DFT results

## β-ZrF4(100), reaction Zr* + PMe3(g) → Zr(PMe3)* at a top Zr atom (originally bonded to 6 F), 1.54 nm² cell
ωB97M-V//r2SCAN+rVV10 results
remark: not checked against measurements
reaction energy of the ligand uptake step: -1.60 eV

## fluorine-passivated wurtzite ZnO(10-10) with 11.9 fluorine atoms per nm², reaction Zn* + F* + CF3COOH(g) → Zn(CF3COO)* + HF(g) at a top Zn atom (originally bonded to 4 F and 1 O), 1.34 nm² supercell
rev-vdW-DF2//r2SCAN+rVV10 results
remark: not checked against measurements; the surface is metastable, as it has a lower form
reaction energy of the ligand uptake step: -0.12 eV

## five-coordinate site of α-AlF3(01-12), reaction Al* + F* + Sn(acac)2(g) → Al(acac)* + SnF(acac)(g) at a top Al atom (originally bonded to 5 F), 1.92 nm² supercell
ωB97M-V//r2SCAN+rVV10 results
remark: not checked against measurements
reaction energy of the ligand uptake step: -1.47 eV

## amorphous Al2O3 with 7.2 F per nm², reaction Al* + pyridine(g) → Al(py)* (py = pyridine) at a top Al atom (originally bonded to 2 O and 2 F), 1.11 nm² cell
RPBE//r2SCAN+rVV10 results
remark: not checked against measurements; one patch of a glass that a learned potential made; the surface is metastable, as it has a lower form
reaction energy of the ligand uptake step: -0.96 eV

## fluorinated (111) facet of bixbyite In2O3 carrying 3.4 F per square nanometre, reaction In(hfac)* + F* + Hhfac(g) → In(hfac)2* + HF(g) at a top In atom (originally bonded to 3 O and 3 F), 1.78 nm² supercell
HSE06-D3(BJ)//r2SCAN+rVV10 results
remark: not checked against measurements; a state may be metastable
reaction energy of the ligand uptake step: 0.38 eV

## (111) facet of CdF2, reaction Cd(CH3)* + F* + CH4(g) → Cd(CH3)2* + HF(g) at a top Cd atom (originally bonded to 7 F), 1.50 nm² supercell
rev-vdW-DF2//r2SCAN+rVV10 results
remark: not checked against measurements; a state may be metastable
reaction energy of the ligand uptake step: 2.63 eV

## (001) facet of SnF4, reaction Sn(acac)2* + F* + Hacac(g) → Sn(acac)3* + HF(g) at a top Sn atom (originally bonded to 6 F), 1.65 nm² supercell
rev-vdW-DF2//r2SCAN+rVV10 results
remark: not checked against measurements; a state may be metastable; crowded by its periodic images
reaction energy of the ligand uptake step: 0.78 eV

## (100) facet of HfF4, reaction Hf* + F* + Zn(C2H5)2(g) → Hf(C2H5)* + ZnF(C2H5)(g) at a top Hf atom (originally bonded to 6 F), 1.52 nm² supercell
r2SCAN+rVV10 results
remark: not checked against measurements
reaction energy of the ligand uptake step: 0.86 eV

## (100) facet of HfF4, reaction Hf(CH3)2* + F* + Al(CH3)3(g) → Hf(CH3)3* + AlF(CH3)2(g) at a top Hf atom (originally bonded to 6 F), 1.52 nm² supercell
rev-vdW-DF2//r2SCAN+rVV10 results
remark: not checked against measurements
reaction energy of the ligand uptake step: 0.96 eV

## a-HfO2 surface, no adsorbates, reaction Hf* + Hacac(g) → Hf(acac)* + H* (on O) at a top Hf atom (originally bonded to 5 O), 1.19 nm² supercell
rev-vdW-DF2//r2SCAN+rVV10 results
remark: not checked against measurements; one patch of a glass that a learned potential made
reaction energy of the ligand uptake step: -2.75 eV

## (010) facet of YF3, reaction Y* + F* + H2(g) → YH* + HF(g) at a top Y atom (originally bonded to 8 F), 1.66 nm² supercell
HSE06-D3(BJ)//r2SCAN+rVV10 results
remark: not checked against measurements
reaction energy of the ligand uptake step: 2.26 eV

## (01-12) facet of InF3, reaction In* + F* + CH3OH(g) → In(OCH3)* + HF(g) at a top In atom (originally bonded to 6 F), 1.17 nm² supercell
RPBE//r2SCAN+rVV10 results
remark: not checked against measurements
reaction energy of the ligand uptake step: 0.34 eV

## (0001) facet of LaF3, reaction La* + F* + HCl(g) → LaCl* + HF(g) at a top La atom (originally bonded to 9 F), 1.33 nm² supercell
r2SCAN+rVV10 results
remark: not checked against measurements
reaction energy of the ligand uptake step: -0.15 eV

## ScF3(100) at its fivefold site, reaction ScCl2* + F* + SiCl4(g) → ScCl3* + SiFCl3(g) at a top Sc atom (originally bonded to 5 F), 1.62 nm² cell
RPBE//r2SCAN+rVV10 results
remark: not checked against measurements; a state may be metastable
reaction energy of the ligand uptake step: 0.36 eV

## (100) crystal face of the δ form of ZnCl2, reaction Zn* + Cl* + CH3OH(g) → Zn(OCH3)* + HCl(g) at a top Zn atom (originally bonded to 4 Cl), 1.82 nm² supercell
RPBE//r2SCAN+rVV10 results
remark: not checked against measurements
reaction energy of the ligand uptake step: 0.75 eV

## bare monoclinic ZrO2(-111), reaction Zr(HCOO)* + HCOOH(g) → Zr(HCOO)2* + H* (on O) at a top Zr atom (originally bonded to 6 O), 1.33 nm² cell
r2SCAN+rVV10 results
remark: not checked against measurements; a state may be metastable
reaction energy of the ligand uptake step: -2.01 eV

## NiCl2(10-14) with a single NiCl2 unit added, reaction Ni* + TMEDA(g) → Ni(TMEDA)* (TMEDA = tetramethylethylenediamine) at the added Ni atom (originally bonded to 4 Cl), 1.44 nm² supercell
RPBE//r2SCAN+rVV10 results
remark: not checked against measurements; its electronic state is in doubt
reaction energy of the ligand uptake step: -0.68 eV

## (110) facet of MgF2, reaction Mg(hfac)* + F* + Hhfac(g) → Mg(hfac)2* + HF(g) at a top Mg atom (originally bonded to 5 F), 1.58 nm² supercell
RPBE//r2SCAN+rVV10 results
remark: not checked against measurements; a state may be metastable
reaction energy of the ligand uptake step: 1.94 eV

## fluorinated anatase TiO2(101), with 10.3 F per nm², reaction Ti* + F* + SiCl4(g) → TiCl* + SiFCl3(g) at a top Ti atom (originally bonded to 4 O and 2 F), 1.16 nm² cell
rev-vdW-DF2//r2SCAN+rVV10 results
remark: not checked against measurements
reaction energy of the ligand uptake step: -0.30 eV

## amorphous AlOF, reaction Al(C2H5)* + F* + Zn(C2H5)2(g) → Al(C2H5)2* + ZnF(C2H5)(g) at a top Al atom (originally bonded to 4 F and 2 O), in a rebuilt form of the surface, 1.39 nm² cell
ωB97M-V//r2SCAN+rVV10 results
remark: not checked against measurements; a state may be metastable; one site of one small amorphous model
reaction energy of the ligand uptake step: 1.70 eV

## FeCl2(10-14), reaction Fe* + PMe3(g) → Fe(PMe3)* at a top Fe atom (originally bonded to 5 Cl), 1.50 nm² cell
RPBE//r2SCAN+rVV10 results
remark: not checked against measurements; its electronic state is in doubt
reaction energy of the ligand uptake step: -0.56 eV

## m-ZrO2(-111) fluorinated to 18.0 F per nm², reaction Zr* + pyridine(g) → Zr(py)* (py = pyridine) at a top Zr atom (originally bonded to already come out onto the surface, 6.4 Å from its site, and has 6 F), with surface reconstruction, 1.33 nm² surface cell
HSE06-D3(BJ)//r2SCAN+rVV10 results
remark: not checked against measurements; includes a rearrangement of the surface; the surface has many rebuilt forms, and lower ones may exist; the surface is metastable, as it has a lower form
reaction energy of the ligand uptake step: -1.80 eV

## GaN(0001), with three F for every four top Ga atoms, reaction Ga* + F* + CH4(g) → Ga(CH3)* + HF(g) at a top Ga atom (originally bonded to 3 N and 3 F), 1.40 nm² supercell
RPBE//r2SCAN+rVV10 results
remark: not checked against measurements; the polar slab has an unscreened field
reaction energy of the ligand uptake step: 0.86 eV

## Mo(110) with an adatom, reaction Mo* + Hhfac(g) → Mo(hfac)* + 0.5 H2(g) at the added Mo atom (originally bonded to 4 Mo), 1.75 nm² cell
RPBE//r2SCAN+rVV10 results
remark: not checked against measurements; a state may be metastable
reaction energy of the ligand uptake step: -1.21 eV

## Rh(111) with an adatom, reaction Rh* + HCOOH(g) → Rh(HCOO)* + 0.5 H2(g) at the added Rh atom (originally bonded to 3 Rh), 1.55 nm² cell
r2SCAN+rVV10 results
remark: not checked against measurements; its electronic state is in doubt; r2SCAN+rVV10's magnetism here may be an artefact
reaction energy of the ligand uptake step: -1.41 eV

## (110) facet of ZnF2, reaction Zn(acac)* + F* + Sn(acac)2(g) → Zn(acac)2* + SnF(acac)(g) at a top Zn atom (originally bonded to 5 F), 1.65 nm² supercell
r2SCAN+rVV10 results
remark: not checked against measurements; a state may be metastable; crowded by its periodic images
reaction energy of the ligand uptake step: 0.16 eV

## (110)-oriented rutile SnO2 with a bare surface, reaction Sn(HCOO)3* + HCOOH(g) → Sn(HCOO)4* + H* (on O) at a top Sn atom (originally bonded to 5 O), 1.29 nm² supercell
ωB97M-V//r2SCAN+rVV10 results
remark: not checked against measurements; a state may be metastable; sensitive to the slab's thickness; the last uptake includes an O atom's return to its site
reaction energy of the ligand uptake step: 0.08 eV

## adatom on Cu(111), reaction Cu* + H(Me2amd)(g) → Cu(Me2amd)* + 0.5 H2(g) (Me2amd = N,N'-dimethylacetamidinate) at the added Cu atom (originally bonded to 3 Cu), 1.37 nm² supercell
rev-vdW-DF2//r2SCAN+rVV10 results
remark: not checked against measurements
reaction energy of the ligand uptake step: -0.83 eV

## amorphous-phase GaF3, reaction Ga* + F* + CH4(g) → Ga(CH3)* + HF(g) at a top Ga atom (originally bonded to 5 F), 1.39 nm² supercell
ωB97M-V//r2SCAN+rVV10 results
remark: not checked against measurements; one site of one small amorphous model
reaction energy of the ligand uptake step: 0.33 eV